Calculated properties

rev-vdW-DF2 gives the band of the Hf-O stretch of OH bonded to Hf (mixed with the bend of OH bonded to Hf; the 3rd highest in wavenumber of 3 such; 2 modes per cell) at the reacting site before the step Hf-O-H* + AlMe3 → Hf-O-AlMe2* + CH4 (earlier: HfCl4 binds at O-H and loses Cl as HCl, then H2O replaces the grafted group's Cl with OH, releasing HCl (three times)) on α-cristobalite SiO2(101) slab bearing 4.9 single silanols (≡Si-OH) per square nanometer of surface (1.6 nm² supercell) a ⟨d⟩ of the stretching bonds of 2.028 Å.